Simulation summary

## In2AlGaB2P6 (P1)
RPA@r²SCAN results
E_mix (ref. InGaBP3 and InAlBP3, both Cm): 5.104 meV atom⁻¹